Calculated properties

ruthenium thermal ALD on Ru(0001), metal precursor dicarbonyl(cyclopentadienyl)(ethyl)ruthenium(II), co-reactant CH3OH, doses: 10 Pa for 2 s then 100 Pa for 10 s, with 5 s purges
functional: a mean-field microkinetic model on rev-vdW-DF2 (worse than guessing on published processes)
remark: this model missed its lab check; the model has no sink for the precursor's carbon, so any that stays limits growth; no growth of Ru, with solid C favoured; that may be false, as this functional puts deposition too far uphill
net number of Ru atoms deposited per unit area per cycle at 100 °C: 0.00 atoms/nm²
net number of Ru atoms deposited per unit area per cycle at 200 °C: 0.00 atoms/nm²
net number of Ru atoms deposited per unit area per cycle at 300 °C: 0.00 atoms/nm²
net number of Ru atoms deposited per unit area per cycle at 400 °C: 0.00 atoms/nm²